Calculated properties

transition-state theory on rev-vdW-DF2//r²SCAN+rVV10 predicts that the reaction O-[C4H12NSi]* + HfCp(NMe2)3 → O-Hf(C5H5)(NMe2)2* + [C4H12NSi]NMe2 (HfCp(NMe2)3 = (cyclopentadienyl)tris(dimethylamido)hafnium) at a full inhibitor layer of bis(dimethylamino)dimethylsilane (bound by SiMe2(NMe2)2 + H* → SiC4H12N* + C2H7N; 2.1 per nm²) on a-SiO2 (4.1 OH/nm²) (supercell area 1.45 nm², p_gas = 10 Pa) (remark: not checked against measurements; an unconfirmed saddle; one patch of a glass that a learned potential made; the slab has a lower form; with estimated vibrations) has a common logarithm of the forward reaction rate coefficient (per second, from the adsorbed state) at 250 °C of -14.7. transition-state theory on rev-vdW-DF2//r²SCAN+rVV10 predicts that the reaction O-H* + MoO2(acac)2 → O-MoO(OH)(acac)2* (MoO2(acac)2 = bis(acetylacetonato)dioxomolybdenum) on β-Si3N4(0001) with 6.0 OH/nm² and 6.0 NH/nm² (supercell area 1.50 nm², p_gas = 10 Pa) (remark: this method missed its lab check on sticking probabilities; a higher saddle may lie on the way; an unconfirmed saddle; from a constrained structure, not a true saddle; the slab has a lower form; with estimated vibrations) has a common logarithm of the forward reaction rate coefficient (per second, from the adsorbed state) at 250 °C of 1.2. transition-state theory on HSE06-D3(BJ)//r²SCAN+rVV10 gives the reaction HfCl4 → HfCl3* + Cl* at a full inhibitor layer of 2,2,6,6-tetramethyl-3,5-heptanedione (enol) (bound by Hthd + OH* → C11H19O2* + H2O; 1.7 per nm²), less one molecule per cell, on a-HfO2 (6.7 OH/nm²) (supercell area 1.19 nm², p_gas = 10 Pa) (remark: not checked against measurements; one patch of a glass that a learned potential made; with estimated vibrations) a common logarithm of the forward reaction rate coefficient (per second, from the adsorbed state) at 250 °C of 7.6. transition-state theory on rev-vdW-DF2//r²SCAN+rVV10 gives the reaction [C2H3O2]* + Ru(EtCp)2 → EtCp* + [C2H3O2]Ru(EtCp)* (Ru(EtCp)2 = bis(ethylcyclopentadienyl)ruthenium) at a full inhibitor layer of acetic acid (bound by AcOH → C2H3O2* + ½ H2; 7.6 per nm²) on clean (0001) facet of Ru (supercell area 1.57 nm², p_gas = 10 Pa) (remark: not checked against measurements; from a constrained structure, not a true saddle; its electronic state is in doubt; with estimated vibrations) a common logarithm of the forward reaction rate coefficient (per second, from the adsorbed state) at 250 °C of -65.5.